Computed values

| Formula | Space group | Theory | Result |
|---|---|---|---|
| In4Sb3As | P-43m | PET-OMAD-S (machine-learned potential) | highest zone-centre vibration of the computed cell 193.0 cm⁻¹; energy of mixing from InSb and InAs in the F-43m structure 11.65 meV/atom |
| titanium orthosilicate (TiSiO4) | #109 | rigid-ion Morse (force field) | highest zone-centre vibration of the computed cell 982.6 cm⁻¹ |